First-principles data

SrHfSb2O8 in P-3 (on the lattice of SrHfP2O8) was studied in HSE06+BSE, where its binding energy E_b of the lowest-energy direct exciton equals 0.799 eV, its lowest bright exciton energy equals 3.216 eV, its onset of the high-absorption region (α ≥ 10/μm) equals 3.102 eV, its 589 nm reflectivity equals 12.33 % and its RI at 589 nm equals 2.083.